RPBE run on model-3 C adatom dangling bond at a hollow site, backed by three Si, near the SiO2 interface on polar 4H-SiC, 0.5 Å into the amorphous SiO2 from interface 1, the Si face, (0001), of 4H-SiC against SiO2, total charge 0, reaction: C-H → H in one of that atom's back bonds (remark: one path at one site in one model; the same calculation in HSE06 missed its lab check) finished: forward barrier = 3.87 eV, reverse barrier = 0.17 eV, reaction energy (final less initial state) = 3.69 eV